First-principles data

Si on Ga's site with added H near the interface of Si3N4 on the polar faces of GaN, 0.8 Å into the GaN from interface 1, the Ga face, (0001), of GaN against Si3N4 / HSE (remark: one site in one model; its depth differs with its charge; not checked against measurements) / H passivation (binding) energy vs. interstitial H at 4.9 Å depth in GaN, EF − E_VBM = 0 in GaN, positive if bound 1.05 eV / binding energy of H (positive for bound) referenced to the H interstitial 4.9 Å deep in GaN, EF at midgap of GaN 1.05 eV